Computed values

Formula & Space group & Case & Functional & Remark & Magnetic moment [μB/atom] & expt. \\
\hline
Mg₄VN₄ & P4̄3m, #215 & +2.4% (001) biaxial strain, out-of-plane dimension fixed & r²SCAN+rVV10 & - & 0.1 & - \\
bcc Fe & Im-3m & - & LDA & - & 2.1 & saturation moment per atom = 2.221 μB (extrapolated to 0 K) \\
VNbO₄ & Cmmm, #65 & - & LDA & - & 0.3 & - \\
Sr₃CrNiO₆ & R3̄c, #167 & - & PBE+U & - & 0.0 & - \\
MgCo2O3 & P3m1 & - & BLYP & - & 1.0 & - \\
RbMn₂F₅ & Imma, #74 & - & PBE+U & - & 0.0 & - \\
TaMoO4 & P21/c & +3.38% shear strain between [001] and [010] & GGA-PBE & - & 0.5 & - \\
CoAl & R-3m & -1% biaxial strain in the (0001) plane & r²SCAN+rVV10 & - & 0.8 & - \\
Rb₄FeSbCl₁₂ & P4/mmm, #123 & -3% isotropic strain within the (001) plane & GGA-PBE & - & 0.3 & - \\
Ti4CrN5 & R-3m & at 3 GPa & GGA-PBE & - & 0.2 & - \\
LiCo₃Fe₃Ge₄ & R3m, #160 & +1% (112̄0) biaxial strain, out-of-plane dimension fixed & GGA-PBE & - & 0.5 & - \\
PrCuAl₃ & I4mm, #107 & strained +2.25% in shear between [110] and [001] & GGA-PBEsol & - & 0.4 & - \\
Sr2TiMnO6 & P4/mmm & P4/mmm order with 33% unlike pairs & LDA & - & 0.3 & - \\
MnSb₂F₁₂ & - & 2D form, in-plane uniaxial ε = +1.5%, ⊥ shortest lattice translation, other dimensions kept constant & r²SCAN+rVV10 & - & 0.3 & - \\
MnFeNi₆ & Fm3̄m, #225 & - & GGA-PBEsol & - & 1.2 & - \\
NbV₃O₈ & Cmmm, #65 & - & GGA-PBEsol & - & 0.3 & - \\
Ni₂VSb & Fm3̄m, #225 & - & AM05 & - & 0.4 & - \\
Eu2AgCuAs2 & P-6m2 & on the lattice of Eu2AgCuP2 & GGA-PBEsol & - & 2.3 & - \\
iron(III) phosphate & P6₄22, #181 & - & r²SCAN & not the ground state & 0.8 & - \\
BaMnPAs & I4/mmm & +1.6% biaxial strain in the (110) plane & GGA-PBEsol & - & 0.0 & - \\
CoAg₂Al & P3m1, #156 & FM ordering & LDA & - & 0.3 & - \\
HfMoTi₂O₈ & Pmmm, #47 & - & vdW-DF-cx & - & 0.2 & - \\
MnPtNi₂ & Pmm2, #25 & +1% isotropic strain within the (001) plane & LDA & - & 1.2 & - \\
Na₂CoF₄ & P2₁/c, #14 & - & PBE+U & - & 0.4 & - \\
TiBiSc₂O₆ & R32, #155 & - & PW91 & - & 0.1 & - \\
Y₂MnFeO₆ & P6̄m2, #187 & - & r²SCAN & not the ground state & 0.9 & - \\
Nd2O3 & P-3m1 & - & HSE & - & 1.2 & - \\
manganese monotelluride & P6₃/mmc, #194 & - & GGA-PBE & not the ground state & 2.1 & - \\
Fe₂Pt₃Pd₃ & Cmmm, #65 & at 20 GPa & PW91 & - & 1.0 & - \\
TiAu2 & I4/mmm & - & r²SCAN & - & 0.2 & - \\
FeNi₂Ge & P4/mmm, #123 & - & GGA-PBE & not the ground state & 0.6 & - \\
Mo3VS8 & P-6m2 & - & GGA-PBE & - & 0.1 & - \\